{"compound": "SnPt2Se6", "space_group": "P-3m1", "method": "GGA-PBEsol", "density of states within about 0.4 eV of the Fermi energy [states/eV per atom]": 0.161}
{"compound": "orthorhombic C1 Si1 Sn1 Ta1", "space_group": "Pmm2, no. 25", "system": "substitutional Al impurity at the Ta site (AlTa), 25% Al doping", "method": "LAK", "density of states within about 0.4 eV of the Fermi energy [states/eV per atom]": 0.317}